Calculated properties

LAK on r²SCAN geometries predicts that an In atom (bonded to 5 O; 2.97 Å from the defect) at an O vacancy holding one H (charge -1; as H on metal; the missing O was bonded to 3 In and 1 Ga; nearest metals Ga at 2.0 Å, In at 2.2 Å, In at 2.3 Å, In at 2.7 Å and In at 3.0 Å) in underdense amorphous InGaZnO$_4$ of density 5.53 g/cm³ (remark: such values missed their lab check, which had only other elements; a learned potential made the glass; metals trap two of the electrons, and in HSE06 such forms are almost never as stable as charge +1) has a quadrupole coupling C_Q of ¹¹⁵In of 161 MHz.